Computed values

Sc5Cu4Al (P4/mmm); DFT-PBEsol; elastic constant C33 132.2 GPa; elastic constant C44 60.36 GPa; Poisson's ratio (Hill average) 0.288; longitudinal speed of sound in a polycrystal 5.622 km/s; transverse speed of sound in a polycrystal 3.069 km/s; elastic Debye temperature 396.2 K
Ba3In2Pd7 (C2/m, #12); DFT-PBEsol (remark: doubtful: it relaxed to a cell whose proportions differ from the given one's by over 8%); elastic constant C33 152.9 GPa; elastic constant C44 28.21 GPa; Poisson's ratio (Hill average) 0.329; longitudinal speed of sound in a polycrystal 3.750 km/s; transverse speed of sound in a polycrystal 1.891 km/s; elastic Debye temperature 228.6 K
C2Ga2Mo3V (P3m1, #156); DFT-PBEsol; elastic constant C33 320.3 GPa; elastic constant C44 146.7 GPa; Poisson's ratio (Hill average) 0.266; longitudinal speed of sound in a polycrystal 6.465 km/s; transverse speed of sound in a polycrystal 3.649 km/s; elastic Debye temperature 518.9 K
Pt4RuW5 (P4/mmm, #123); DFT-PBEsol; elastic constant C33 517.3 GPa; elastic constant C44 204.1 GPa; Poisson's ratio (Hill average) 0.281; longitudinal speed of sound in a polycrystal 5.239 km/s; transverse speed of sound in a polycrystal 2.891 km/s; elastic Debye temperature 389.1 K
B2CaPt6 (P6/mmm, #191); DFT-PBEsol; elastic constant C33 428.8 GPa; elastic constant C44 13.58 GPa; Poisson's ratio (Hill average) 0.391
GaIr2MoRh4 (P4/mmm, #123); DFT (r2SCAN); elastic constant C33 457.8 GPa; elastic constant C44 200.1 GPa; energy of mixing from MoRh6Ga and MoIr6Ga in the P4/mmm structure 2.528 meV/atom; Poisson's ratio (Hill average) 0.284; longitudinal speed of sound in a polycrystal 5.801 km/s; transverse speed of sound in a polycrystal 3.188 km/s
MgHf4N5 (I4/m); DFT-PBEsol; elastic constant C33 590.2 GPa; elastic constant C44 157.8 GPa; Poisson's ratio (Hill average) 0.213; longitudinal speed of sound in a polycrystal 6.472 km/s; transverse speed of sound in a polycrystal 3.909 km/s; elastic Debye temperature 575.3 K
CHf2Si (P63/mmc, #194); DFT-PBEsol; elastic constant C33 315.0 GPa; elastic constant C44 137.8 GPa; Poisson's ratio (Hill average) 0.227; longitudinal speed of sound in a polycrystal 5.486 km/s; transverse speed of sound in a polycrystal 3.259 km/s; elastic Debye temperature 434.2 K
CuNb6Ni (I4/mmm, #139); DFT-PBEsol; elastic constant C33 270.4 GPa; elastic constant C44 42.83 GPa; Poisson's ratio (Hill average) 0.386; longitudinal speed of sound in a polycrystal 5.268 km/s; transverse speed of sound in a polycrystal 2.270 km/s; elastic Debye temperature 303.5 K
AlBaO8P2 (P-3m1, #164); DFT-PBEsol; elastic constant C33 88.38 GPa; elastic constant C44 37.17 GPa; Poisson's ratio (Hill average) 0.267; longitudinal speed of sound in a polycrystal 6.233 km/s; transverse speed of sound in a polycrystal 3.517 km/s; elastic Debye temperature 489.9 K
BeAg2SiTe4 (I-4); DFT-PBEsol; elastic constant C33 66.26 GPa; elastic constant C44 27.53 GPa; median energy of the optical transitions 3.511 eV; Poisson's ratio (Hill average) 0.327; longitudinal speed of sound in a polycrystal 3.743 km/s; transverse speed of sound in a polycrystal 1.897 km/s
HfN5Y4 (I4/m, #87); DFT-PBEsol; elastic constant C33 400.7 GPa; elastic constant C44 134.2 GPa; Poisson's ratio (Hill average) 0.201; longitudinal speed of sound in a polycrystal 7.185 km/s; transverse speed of sound in a polycrystal 4.394 km/s; elastic Debye temperature 605.5 K
As5ScY4 (I4/m, #87); DFT-PBEsol; elastic constant C33 201.1 GPa; elastic constant C44 38.70 GPa; Poisson's ratio (Hill average) 0.235; longitudinal speed of sound in a polycrystal 5.291 km/s; transverse speed of sound in a polycrystal 3.114 km/s; elastic Debye temperature 361.4 K
Pt4PdCu7 (P-3m1); DFT-PBEsol; elastic constant C33 339.0 GPa; elastic constant C44 61.42 GPa; Poisson's ratio (Hill average) 0.329
Ga3Ni2Ru (P4/mmm, #123); DFT-PBEsol; elastic constant C33 302.9 GPa; elastic constant C44 87.48 GPa; Poisson's ratio (Hill average) 0.322; longitudinal speed of sound in a polycrystal 5.533 km/s; transverse speed of sound in a polycrystal 2.834 km/s; elastic Debye temperature 408.2 K
Ba2S3Y (P-3m1, #164); DFT-PBEsol; elastic constant C33 105.4 GPa; elastic constant C44 51.26 GPa; Poisson's ratio (Hill average) 0.261; longitudinal speed of sound in a polycrystal 4.787 km/s; transverse speed of sound in a polycrystal 2.723 km/s; elastic Debye temperature 300.8 K